formula	symmetry	method	remark	theoretical fundamental gap including spin–orbit effects [eV]
LiAcSi	P63/mmc	HSE06	-	0.00
Ta3GaSi	Cmmm	r2SCAN	-	0.00
KTlAu2Te2	P-3m1	HSE06	-	0.00
Mg2PtAu6	C2/m	r2SCAN	-	0.00
Sn5Te7	C2/m	HSE06	-	0.00
Pa3PuO8	Pm-3m	r2SCAN+U	-	0.00
Ba4PbBr3	I4/mmm	r2SCAN+rVV10	-	0.00
Dy2ReC2	Pnma	r2SCAN	4f levels left out	0.00